{"formula": "low-cristobalite SiO2 (101) facet terminated by single silanols at 4.9/nm²", "case": "C atom (in C13H17Hf; bonded to 3 H and C; one of 2 alike) of the adsorbed product of the step O-H* + Hf(MeCp)2Me(OMe) → O-Hf(MeCp)2Me* + MeOH, adsorbed at an areal density of 0.61/nm²", "xc": "HSE06 ΔSCF on r²SCAN+rVV10 geometries", "remark": "not checked against measurements; the product may have lower forms", "core-level C 1s binding-energy shift (relative to C bonded to 3 H and C in gaseous Hf(MeCp)2Me(OMe)) [eV]": -0.26}
{"formula": "0.25 ML O(hcp)/Ru(0001)-(2×2)", "case": "C atom (bonded to 3 H and N; C-N 1.46 Å; one of 4 alike) of intact adsorbed HfCp(NMe2)3, adsorbed at an areal density of 0.99/nm²", "xc": "RPBE ΔSCF on r²SCAN+rVV10 geometries", "remark": "not checked against measurements", "C 1s XPS chemical shift vs. gas-phase Hf(C5H5)[N(CH3)2]3 (C bonded to 3 H and N) after adding the surface's pre-adsorption work function [eV]": -0.38}